Calculated properties

harmonic transition-state theory on RPBE//rev-vdW-DF2 gives IrCl₃* → IrCl₂* + Cl* on Ir(111) precovered with 4.8 C₂H₅/nm² (surface cell area 1.03 nm²) (remark: the layer rearranges into a higher form than its reference, and a lower one may exist; may be too fast, as any rise to the separated fragments isn't counted) a log10 of the forward rate constant in s⁻¹ at 200 °C of 7.8, a log10 of the forward rate constant in s⁻¹ at 300 °C of 8.7, a log10 of the forward rate constant in s⁻¹ at 400 °C of 9.3 and a log10(reaction probability per collision from the gas) at 300 °C, site blocking by the layer ignored of -0.2.